## Mo4 S10 Ta1 (space group Cm)
r2SCAN+D3(BJ) results
average DOS within approximately ±0.4 eV of the Fermi level: 0.216 states/eV per atom

## Pb3 Se2 Sn3 Te4 (space group Cm), sodium substituting for lead (NaPb) (site 3 of 3), 1 in 9
r2SCAN results
remark: doubtful: the k-mesh, or the interpolation on it, may be too coarse
lattice parameter a: 15.03 Å
unit-cell parameter b: 4.457 Å
unit-cell parameter c: 12.73 Å
average of the 6 shortest interatomic distances from the doping site: 3.209 Å
volume change per atom: -2.181 %

## B4 Co3 Fe5 (space group Amm2)
PBEsol results
average DOS within approximately ±0.4 eV of the Fermi level: 0.850 states/eV per atom
near-EF spin polarization: -20.65 %
highest spin moment of any atom: 1.844 μ_B

## Ga1 In1 La2 (space group Fm-3m), (1 1 0) slab, 16.2 Å film
r2SCAN+D3(BJ)-ATM results
surface formation energy: 0.97 J/m²

## hexagonal close-packed Al, substitutional germanium impurity (GeAl), 3.12% Ge
LDA results
average DOS within approximately ±0.4 eV of the Fermi level: 0.406 states/eV per atom

## Br3 K1 Sn1 (space group Cmcm), (1 0 0) slab, 4.3 Å film
r2SCAN results
remark: doubtful: it includes the strain energy of another functional's geometry
surface formation energy: 0.13 J/m²

## As8 Hf1 Ti3 W4 (space group Cm)
PBEsol results
E_form: -0.50 eV atom⁻¹

## Ag2CdSiSSe3 (space group Cm), Sb substituting for Cd, 1 in 4
r2SCAN results
remark: doubtful
net μ_spin per cell: 0.259 μ_B
highest spin moment of any atom: 0.091 μ_B

## Mg1 Zr3 (space group P4/mmm), neutral zirconium vacancy (VZr) (next to 12 Zr), 36-atom cell
r2SCAN results
average outward relaxation of the first-neighbor shell around the defect: -0.034 Å
maximum displacement of a host atom from its unrelaxed position: 0.059 Å

## La1 Ni1 Pd1 Sb2 (space group P4/nmm), neutral palladium vacancy (VPd), 30-atom cell
r2SCAN results
average outward relaxation of the first-neighbor shell around the defect: -0.059 Å
maximum displacement of a host atom from its unrelaxed position: 0.060 Å

## Ir8 Nb1 (space group I4/mmm)
TM results
average DOS within approximately ±0.2 eV of the Fermi level: 0.871 states/eV per atom

## Ag3 Au5 In6 Sn2 (space group Pmm2), neutral gold on the indium site (AuIn) (site 4 of 4), 32-atom cell
HSE06 results
average DOS within approximately ±0.4 eV of the Fermi level: 0.295 states/eV per atom

## Ge1 Pd1 Ti1 (space group F-43m), neutral titanium vacancy (VTi), 48-atom cell
HSE06 results
remark: doubtful: the run may have ended in a false, metastable or unconverged electronic or spin state
calculated largest energy gap near the Fermi level: 0.312 eV
calculated energy separation between the highest filled and lowest empty states: 0.000 eV
highest spin moment of any atom: 0.128 μ_B

## Nb1 Rh1 (space group Pmma), hafnium substituting for niobium (HfNb) (site 2 of 2), 1 in 12
r2SCAN results
lattice parameter a: 13.71 Å
unit-cell parameter b: 2.861 Å
unit-cell parameter c: 4.828 Å
average of the 12 shortest interatomic distances from the doping site: 2.840 Å
volume change per atom: 0.841 %

## S2 Se6 Sn3 Ta1 (space group P3m1), neutral selenium vacancy (VSe) (site 1 of 6), 48-atom cell
r2SCAN+D3(BJ) results
remark: doubtful: the average over energy may be far from the value at the Fermi level itself, and can even change the other way
average DOS within approximately ±0.4 eV of the Fermi level: 0.145 states/eV per atom

## Ba2 Se4 Ti1 (space group I4/mmm), (1 0 0) slab, 4.9 Å film
HSE06 results
remark: doubtful: it includes the strain energy of another functional's geometry
surface formation energy: 0.27 J/m²

## Al3 Pt2 (space group P-3m1), (11-20) slab, 8.4 Å film
vdW-DF-cx results
remark: doubtful: it includes the strain energy of another functional's geometry
surface formation energy: 1.80 J/m²

## PdCu2Sn4 (space group R-3m)
MACE-MPA-0 (machine-learned potential) results
Hill-averaged shear modulus GH: 19.75 GPa
E_Hill: 54.01 GPa
elastic stiffness constant C11: 89.09 GPa
elastic stiffness constant C12: 60.73 GPa
elastic stiffness constant C13: 51.11 GPa
elastic stiffness constant C33: 108.3 GPa

## VPt7 (space group I4/mmm), (100) surface, 5.8 Å film
LDA results
magnetization M: 0.07 Bohr magnetons per atom

## Ag1 Au2 Zn1 (space group P4/mmm)
r2SCAN results
lattice parameter a: 3.017 Å
unit-cell parameter c: 7.250 Å
theoretical density: 14.27 g/cm^3
avg. NN distance rNN: 2.748 Å
minimum nearest-neighbour distance: 2.694 Å

## Al2 Rh1 Zr6 (space group P-62m), germanium substituting for aluminum (GeAl), 1 in 6
SevenNet-l3i5 (machine-learned potential) results
substitutional energy: -1.16 eV

## Co1 Ge3 Ni4 Y2 (space group P-4m2), arsenic substituting for germanium (AsGe) (5-fold site), 1 in 9
PBEsol+DMFT results
largest screened d-shell local moment in the paramagnetic phase: 1.379 μ_B
maximum equal-time d-shell moment: 1.769 μ_B

## Al1 Cl4 Hg2 In1 (space group Cm), neutral indium vacancy (VIn), 32-atom cell
r2SCAN results
average outward relaxation of the first-neighbor shell around the defect: 0.051 Å
maximum displacement of a host atom from its unrelaxed position: 0.230 Å

## CaAlSiN3 (space group P21), (100) surface, 14.7 Å film
optB86b-vdW results
E_vac − E_CBM: 1.76 eV